When iodine in an interstitial position (I_i) in GaAlSb2 [P-4m2] is calculated with the study of a defect (r²SCAN+rVV10, against HSE06's band edges), the defect formation energy at mid-gap under the most favorable growth conditions is 3.54 eV.
We ran r²SCAN on CaBiCrO5 [Pbca] and found that its shear modulus μ is 37 GPa and its tensile modulus is 94 GPa.